Simulation summary

Q: What does r2SCAN+rVV10 give for Y₃AlSe₆ (#36)?
A: The electron density of states mass is 1.1 m_e, the effective density of conduction states at 300 K is 2.7e+19 per cm³, the distance to the next conduction band is 0.45 eV, the hole mass is 0.78 m_e, the hole density of states mass is 2.0 m_e and the effective density of valence states at 300 K is 7.2e+19 per cm³.

Q: What does r2SCAN+rVV10 give for C₂₂H₂₀Mn₂N₄O₁₂P₂ (#2)?
A: The electron density of states mass is 14 m_e, the effective density of conduction states at 300 K is 1.2e+21 per cm³, the distance to the next conduction band of its spin is 0.08 eV, the hole density of states mass is 16 m_e, the effective density of valence states at 300 K is 1.6e+21 per cm³ and the distance to the next valence band of its spin is 0.09 eV.

Q: What does r2SCAN+rVV10 give for C₁₆H₁₃ClO₃ (#2)?
A: The electron density of states mass is 6.0 m_e, the effective density of conduction states at 300 K is 3.7e+20 per cm³, the distance to the next conduction band is 0.03 eV, the hole mass is 8.0 m_e, the hole density of states mass is 8.7 m_e and the effective density of valence states at 300 K is 6.5e+20 per cm³.

Q: What does DFT (r2SCAN) give for BiGaRh₂S₆ (#11)?
A: The electron density of states mass is 2.5 m_e, the effective density of conduction states at 300 K is 1e+20 per cm³, the distance to the next conduction band is 0.06 eV, the hole mass is 1.3 m_e, the hole density of states mass is 1.5 m_e and the effective density of valence states at 300 K is 4.7e+19 per cm³.

Q: What does DFT (r2SCAN) give for 54R-ZnS?
A: The electron density of states mass is 0.20 m_e, the effective density of conduction states at 300 K is 2.2e+18 per cm³, the distance to the next conduction band is 0.01 eV, the hole mass is 1.4 m_e, the hole density of states mass is 1.9 m_e and the effective density of valence states at 300 K is 6.6e+19 per cm³.
Experimentally, ZnS (phase not stated) has a hole mass of 0.58 m_e.

Task: estimate the DFT (r2SCAN) result for Gd₆OsO₁₂ (#148).
Answer: electron density of states mass 5.8 m_e, effective density of conduction states at 300 K 3.5e+20 per cm³, distance to the next conduction band of its spin 3.43 eV, distance to the conduction bottom of the other spin 0.59 eV, hole mass 4.6 m_e and hole density of states mass 3.8 m_e

Task: estimate the DFT (r2SCAN) result for LaNpO₂Cl₂ (#99).
Answer: electron density of states mass 3.7 m_e, effective density of conduction states at 300 K 1.8e+20 per cm³, distance to the next conduction band of its spin 0.01 eV, hole mass 11 m_e, hole density of states mass 13 m_e and effective density of valence states at 300 K 1.2e+21 per cm³

Q: What does r2SCAN+rVV10 give for K₂CdHfSe₄ (#10)?
A: The electron density of states mass is 1.7 m_e, the effective density of conduction states at 300 K is 5.4e+19 per cm³, the distance to the next conduction band is 0.77 eV, the hole mass is 0.57 m_e, the hole density of states mass is 0.96 m_e and the effective density of valence states at 300 K is 2.4e+19 per cm³.

Task: estimate the r2SCAN+U result for CoSO4 (I-4).
Answer: electron density of states mass 23 m_e, effective density of conduction states at 300 K 2.8e+21 per cm³, distance to the next conduction band of its spin 0.00 eV, hole mass 3.8 m_e, hole density of states mass 3.3 m_e and effective density of valence states at 300 K 1.5e+20 per cm³

Q: What does DFT (r2SCAN) give for Cu2Mg7O9 (P-1)?
A: The electron density of states mass is 10 m_e, the effective density of conduction states at 300 K is 8.5e+20 per cm³, the distance to the next conduction band of its spin is 3.10 eV, the hole mass is 9.9 m_e, the hole density of states mass is 12 m_e and the effective density of valence states at 300 K is 1.1e+21 per cm³.

Q: What does r2SCAN+rVV10 give for KLiUTe₃ (#63)?
A: The electron density of states mass is 6.1 m_e, the effective density of conduction states at 300 K is 3.8e+20 per cm³, the distance to the next conduction band of its spin is 0.00 eV, the hole mass is 1.6 m_e, the hole density of states mass is 1.5 m_e and the effective density of valence states at 300 K is 4.5e+19 per cm³.

Q: What does DFT (r2SCAN) give for AgGaCr₂O₈ (#147)?
A: The electron density of states mass is 9.5 m_e, the effective density of conduction states at 300 K is 7.4e+20 per cm³, the distance to the next conduction band is 0.09 eV, the hole mass is 11 m_e, the hole density of states mass is 24 m_e and the effective density of valence states at 300 K is 2.9e+21 per cm³.

Q: What does r2SCAN+U give for CrNb₂O₆ (#136)?
A: The electron density of states mass is 4.0 m_e, the effective density of conduction states at 300 K is 2e+20 per cm³, the distance to the next conduction band of its spin is 0.12 eV, the hole mass is 1.7 m_e, the hole density of states mass is 11 m_e and the effective density of valence states at 300 K is 9.6e+20 per cm³.

Task: estimate the DFT (r2SCAN) result for BaRh(SO₄)₂ (#2).
Answer: electron density of states mass 5.4 m_e, effective density of conduction states at 300 K 3.1e+20 per cm³, distance to the next conduction band of its spin 2.34 eV, distance to the conduction bottom of the other spin 0.14 eV, hole mass 12 m_e and hole density of states mass 8.7 m_e

Task: estimate the r2SCAN+rVV10 result for CaGe₃S₄ (#6).
Answer: electron density of states mass 0.50 m_e, effective density of conduction states at 300 K 8.9e+18 per cm³, distance to the next conduction band 0.53 eV, hole mass 0.54 m_e, hole density of states mass 0.99 m_e and effective density of valence states at 300 K 2.5e+19 per cm³

Q: What does r2SCAN+U give for TiTaO4 (P21/c)?
A: The electron density of states mass is 1.4 m_e, the effective density of conduction states at 300 K is 4.2e+19 per cm³, the distance to the next conduction band of its spin is 0.01 eV, the hole mass is 7.3 m_e, the hole density of states mass is 20 m_e and the effective density of valence states at 300 K is 2.2e+21 per cm³.